amorphous silicon oxyfluoride (SiOF) whose F atomic fraction is 7% (represented by Si36F8O68), reaction Si-F + HBr → Si-Br + HF of one molecule with one Si-F bond, at one 1.58 Å bond picked for a low transition state, with the attacked Si bonded to 1 F and 3 O, and the leaving F to 1 Si, with the molecule beside it, before it reacts
functional: r2SCAN+rVV10
remark: the glass is a bond-switching model
leaving-group distance d(Si–F_lg) at the attacked Si: 1.58 Å
Si···Br separation of the attacked centre and the guest molecule's Br: 5.12 Å
Br(molecule)–H(transferred) distance: 1.43 Å
d(F_leaving–H_transferred): 2.32 Å

3-atom tungsten cluster on the (0001) surface of titanium, lowest-energy structure found, unreacted with the surface
functional: PBEsol
remark: the same calculation in r2SCAN+rVV10 missed its lab check; includes a change of the slab's own moment; rests on an intact structure that is metastable against reacting with the surface; the program warned about an electronic state; the slab's magnetism may be an artefact
average adatom–adatom binding energy per atom of the cluster, isolated-adatom reference (positive = attractive): 0.77 eV
reaction energy for cluster(N) → cluster(N−1) + isolated adatom, all adsorbed: 1.30 eV

orthorhombic TNSe, r2SCAN-relaxed structure, a < b < c
functional: HSE06
remark: without dispersion, so weakly bound layers or chains may lie too far apart; its Fermi surface is small, so slight doping could change this greatly
ρ₀λ product along a (constant mean free path approximation): 72.4 ×10⁻¹⁶ Ω m²
ρλ along the b axis at constant λ: 1130 ×10⁻¹⁶ Ω m²
product of bulk resistivity and electron mean free path for current along c, with constant mean free path: 705 ×10⁻¹⁶ Ω m²
ρ×λ figure of merit (constant mean free path, from the isotropic average of the conductivity tensor): 186 ×10⁻¹⁶ Ω m²

Co at the coincidence interface of Ru(0001) with β-Si3N4(0001), substituting for Ru 1.1 Å from the interface plane, one solute atom per 1.58 nm², matched at 25:3 surface cells, rotated by 30°, Si3N4 strained by 2.6% and 2.6%
functional: r2SCAN
remark: not checked against measurements; an idealized interface, with no sites tried inside the Si3N4
segregation energy relative to a substitutional site in bulk Ru (negative = favorable segregation): -0.44 eV

the reaction CH3N(CH2)CHCN(CH3)CH3* → CH3N(CH)CHCN(CH3)CH3* + H* on Co(0001)
functional: rev-vdW-DF2
C-H separation at the saddle point for the dissociating bond: 1.65 Å
imaginary frequency of the transition state (magnitude, rigid slab): 843 1/cm
q_Bader(ads) at the TS: -0.85 e
zero-point vibrational energy correction to the forward reaction barrier: -0.14 eV

H2/m-HfO2(-111) (clean surface), molecular adsorption, coverage 0.76 nm⁻²
functional: r2SCAN+rVV10
surface distortion energy: 0.01 eV
molecular deformation energy on adsorption: 0.00 eV
E_int between the deformed adsorbate and surface: -0.22 eV
E_ads,nl (nonlocal dispersion part of the adsorption energy): -0.06 eV
ZPE change on adsorption: 0.10 eV
highest adsorbate harmonic frequency: 4268 1/cm

hydroxylated α-Al2O3(0001) with a bridging OH density of 15.3 nm⁻², band of the rock of CH3 bonded to O (2 modes per cell) at the reacting site after the step O-H* + Hf(MeCp)2Me(OMe) → O-Hf(MeCp)2(OMe)* + CH4, in-plane cell area of 1.4 nm²
functional: r2SCAN+rVV10
remark: such values missed their lab check in r2SCAN+rVV10; the product may have lower forms
min. harmonic freq. in the band: 1171 1/cm
position of the band's highest-lying mode in the harmonic approximation: 1178 1/cm

O vacancy with added NH near the a-HfO2/a-In2O3 interface, depth in a-In2O3 = 0.6 Å, relative to interface 1
functional: r2SCAN
remark: one site in one model; the passivant doesn't stay bonded at the defect; this method missed its lab check
O-H bond length, charge state +4: 0.982 Å
harmonic ν(O-H) at charge state +4: 3416 1/cm
O-H stretching-mode wavenumber including anharmonicity, charge state +4: 3143 1/cm
harmonic ν(O-D) at q = +4: 2487 1/cm
anharmonic ν(O-D), q = +4: 2344 1/cm

the reaction Ta(NH)Br4* → Ta(NH)Br3* + Br* on N-terminated ε-TaN(10-11)
functional: r2SCAN+rVV10//rev-vdW-DF2
remark: this method puts whole depositions too far uphill
reaction energy E_rxn, non-interacting separate adsorbates: -1.13 eV

amorphous In-Ga oxide (In:Ga = 1:5), Ga atom (bonded to 4 O; 3.60 Å from the defect) at an O vacancy (charge 0; the missing O was bonded to 3 Ga; nearest metals Ga at 1.4 Å, Ga at 1.5 Å, Ga at 2.3 Å, Ga at 2.7 Å and Ga at 3.4 Å)
functional: r2SCAN
remark: such values missed their lab check; a learned potential made the glass; includes a lasting rearrangement of the glass
⁷¹Ga C_Q: -15.3 MHz
quadrupolar asymmetry parameter ηQ: 0.37

monoclinic (P21/c) HfO2 with Al on 3.12% of the cation sites and Ta on 3.12% of the cation sites, stress-free, one quasi-random Hf30AlTaO64 cell
functional: HSE06
remark: not checked against measurements
mean high-frequency relative permittivity: 4.27

gaseous PHCl⁺, singlet, cation of: chlorohydridophosphorus
functional: ωB97X-D3(BJ)
Hirshfeld charge on P: 0.67 e
Hirshfeld charge on H: 0.07 e
Hirshfeld charge on Cl: 0.26 e

two-atom system of uncharged W and Re in free space, lowest-energy state found, ratio of the interatomic potential to the unscreened nuclear repulsion
functional: scalar-relativistic r2SCAN
remark: not checked against measurements; lacks spin-orbit coupling, which matters here
screening function at r = 1.8 Å: -3.88e-05
screening function at r = 2 Å: -9.03e-05

a-SiO2 with 1.4 free OH/nm², reaction Si* + TaF5(g) → [1 Ta in Si's place, with 1 F adsorbed]* + SiF4(g) at a top Si atom (originally bonded to 4 O), surface area of 1.45 nm² per cell
functional: RPBE//r2SCAN+rVV10
remark: not checked against measurements; one patch of a glass that a learned potential made; the site is in a strained three-membered ring; the surface is metastable, as it has a lower form
reaction energy ΔE of the surface conversion: -0.58 eV

Rh deposition on an Rh(211) substrate by thermal ALD with sequential exposures to Rh(CH2CHCH2)(CO)2 and then NH3, doses: 10 Pa for 2 s then 100 Pa for 10 s, with 5 s purges
functional: a mean-field microkinetic model on r2SCAN+rVV10//rev-vdW-DF2 (worse than guessing on published processes)
remark: this model missed its lab check; every site acts as a step edge in the model; the precursor already loosens a ligand as it lands; the model has no sink for the precursor's carbon, so any that stays limits growth; the slab's lower magnetic state isn't used; self-limited growth
net GPC (Rh, 400 °C): 12 atoms/nm²

Cu3Au-type Ir3V, r2SCAN-optimized geometry
functional: PBEsol + Boltzmann transport with a constant mean free path
remark: not checked against measurements
relative resistivity change in a transverse magnetic field (orbital effect, averaged over three axes, B times mean free path of 100 T nm): 0.69 %
relative resistivity change in a transverse magnetic field (orbital effect, averaged over three axes, B times mean free path of 1000 T nm): 27 %
orbital Δρ∥/ρ0 averaged over three axes at Bℓ = 100 T·nm: 0.16 %
orbital Δρ∥/ρ0 averaged over three axes at Bℓ = 1000 T·nm: 3.2 %